| crystal | space group | case | method | workfunction [eV] |
|---|---|---|---|---|
| CuPrGe<sub>2</sub> | Cmcm | (001) face | r2SCAN | 3.84 |
| ordered ErGa<sub>0.5</sub>Al<sub>1.5</sub> | R-3m | (01-15) face | r2SCAN | 3.69 |
| Pb<sub>3</sub>CuY<sub>5</sub> | P6<sub>3</sub>/mcm | (10-10) face | r2SCAN+rVV10 | 3.99 |
| Zn<sub>2</sub>NiTi | Fm-3m | (110) face, nonmagnetic calculation | r2SCAN | 4.48 |
| ThMoSn2 | Pnma | (101) surface | r2SCAN+rVV10 | 3.83 |
| Zr<sub>5</sub>Si<sub>4</sub> | P4<sub>1</sub>2<sub>1</sub>2 | (210) face | r2SCAN | 3.75 |
| PbMoTi<sub>2</sub> | Fm-3m | (331) face | r2SCAN | 4.12 |
| Nb3Mo2Ru | P4/mmm | (210) surface | r2SCAN | 3.90 |
| C1b PtMnSb | - | (110) face | r2SCAN | 4.60 |
| Heusler SnPd<sub>2</sub>Tb | - | (111) face | r2SCAN | 4.47 |
| Rh<sub>4</sub>Ti<sub>3</sub>Li | R-3m | (10-11) face | r2SCAN | 3.68 |
| A15 IrMo<sub>3</sub> | - | (211) face | r2SCAN | 4.53 |